Computed values

PbCd2Se3 [Imm2] / PET-OMAD-S (machine-learned potential) / highest Γ-point phonon frequency of the simulation cell 181.4 cm-1
Au3TaSe2Te2 [Cmm2, #35] / DFT-PBEsol / polycrystalline transverse sound velocity 1.434 km/s / Debye temperature (elastic) 155.9 K